First-principles data

Within r2SCAN, IrRhPt6 intermetallic [P-6m2] (-3.6% biaxial strain in the (0001) plane, other dimensions held) is found to have a mean nearest-neighbour distance of 2.624 Å, a shortest bond length from Rh to its first coordination sphere of 2.634 Å and a distance from Rh to its farthest first-shell neighbor of 2.779 Å. Within PBEsol, PbZnSe2 [P3m1] is found to have a calculated minimum direct band gap of 1.320 eV. Ge2 S3 Sn1 [Cm] was studied in r2SCAN (remark: doubtful: the gap is so narrow that the bands may be inverted), where its directionally averaged hole effective mass (harmonic mean) equals 0.433 m₀. N2 O1 Si1 Ti1 [P2_1] was studied in LDA+U, where its atomic volume equals 13.8 Å³/atom.